DFT results

Q: What does PBEsol give for ScGa₃InN₅ in Imm2 (remark: doubtful: the cell and its end members may not have kept one structure)?
A: The mixing enthalpy with respect to Immm Sc₄InN₅ and Immm Ga₄InN₅ is 24.77 meV per atom.